crystal & symmetry & method & ionization energy [eV] \\
\hline
Na$_2$Li$_2$ZnTeO$_6$(001) surface & Fddd & r²SCAN & 4.4 \\
B$_4$As$_3$S$_4$(0001) surface & P-3 & r2SCAN+rVV10 & 5.5 \\